DFT results

Task: estimate the r²SCAN result for MnCuNaSe$_2$ (P4/nmm, #129).
Answer: formation energy -0.77 eV per atom